{"formula": "double perovskite MoZnBa2O6", "xc": "HSE06", "theoretical minimum vertical gap between the valence and conduction bands [eV]": 3.79, "ρ [g cm⁻³]": 6.65, "E_compound − E_competing phases [meV/atom]": 13}
{"formula": "Sc6CuAl3", "sg": "P21/m", "xc": "r2SCAN", "incompressibility [GPa]": 76}